DFT results

Within r2SCAN+rVV10, CsNa3Ga4Sb16 (Pm) is found to have a volume of 31.6 Å³/atom.
AcBaN₄ (C2/m) was studied in r2SCAN meta-GGA, where its spin polarisation of the current, negative for the minority spin equals 0.00 %, its lowest plasma frequency of any direction equals 1.71 eV, its highest plasma frequency of any direction equals 3.19 eV, its resistivity times mean free path equals 35.9 10⁻¹⁶ Ω m², its resistivity times mean free path, along the best axis equals 21.1 10⁻¹⁶ Ω m² and its resistivity times mean free path, along the worst axis equals 61.9 10⁻¹⁶ Ω m².
Within r2SCAN meta-GGA, LiCuBe6Al (R3m) is found to have a phonon-limited resistivity at 300 K along the best direction in r2SCAN, with any correction for spin-orbit coupling of 14.96 μΩ cm.
IrLiSiTi (F4̄3m) was studied in r2SCAN meta-GGA, where its shear modulus equals 102 GPa and its Young's modulus equals 257 GPa.
Within a thermal average over PBEsol's bands (fitted to HSE06's), SmPN2 (Pmmn) is found to have a holes' conductivity mass on HSE06's bands of 0.697 mₑ.
AsBiCs₂InRb (Ima2) (temperature: 300) was studied in Boltzmann equation in PET-MAD, on a structure that the potential relaxed and DFT didn't, where its share of the lattice thermal conductivity that is tunnelling between modes at 300 K by the Boltzmann equation in a learned potential equals 20.61 %, its share of the heat-carrying phonons' scattering that is by four-phonon collisions at 300 K by the Boltzmann equation in a learned potential equals 13.3 % and its free path beyond which half of the heat is carried at 300 K by the Boltzmann equation in a learned potential equals 11.8 nm.
Bi₂KLi₄Mg₂Sb (R3m) (temperature: 600, bands: hse06, carriers: electrons, doping: 19) was studied in AMSET without the carriers' screening of phonons (r2SCAN's bands fitted to HSE06's, with spin-orbit coupling), where its mobility of electrons at 600 K by AMSET equals 21 cm²/(V s), its mobility of electrons at 600 K by AMSET along the second-best axis equals 30 cm²/(V s), its share of polar phonons in the pure crystal's scattering of electrons at 600 K equals 93 %, its rate at which polar phonons scatter electrons in the pure crystal at 600 K equals 155.3 per ps, its mobility with 10¹⁹ electrons per cm³ at 600 K by AMSET equals 20 cm²/(V s) and its conductivity with 10¹⁹ electrons per cm³ at 600 K by AMSET equals 32 S/cm.
CuGaHg₂Te₄ (I4̄2m) (temperature: 300) was studied in Boltzmann equation in PET-MAD, on a structure that the potential relaxed and DFT didn't, where its share of the lattice thermal conductivity that is tunnelling between modes at 300 K by the Boltzmann equation in a learned potential equals 5.47 %, its share of the heat-carrying phonons' scattering that is by four-phonon collisions at 300 K by the Boltzmann equation in a learned potential equals 28.9 %, its free path beyond which half of the heat is carried at 300 K by the Boltzmann equation in a learned potential equals 26.3 nm, its lattice thermal conductivity along a at 300 K by the Boltzmann equation in a learned potential equals 1.62 W/(m K), its lattice thermal conductivity along b at 300 K by the Boltzmann equation in a learned potential equals 1.62 W/(m K) and its lattice thermal conductivity along c at 300 K by the Boltzmann equation in a learned potential equals 1.05 W/(m K).
Within MPB, on r2SCAN+rVV10 with the gap of HSE06, CuSiB6 (Cmce) (remark: the shortest wavelength that was tried) is found to have a shortest wavelength at which a waveguide's dispersion is anomalous of 901 nm.
Te₂Y (Immm) was studied in r2SCAN+rVV10, where its bulk modulus equals 52 GPa.
Tl2LaSbS4 (C2) was studied in r2SCAN+rVV10, where its energy of formation equals -1.06 eV/atom.
C₂CuN₃ (Cmcm) was studied in DD-r2SCANH with spin-orbit coupling, where its computed band gap equals 4.13 eV.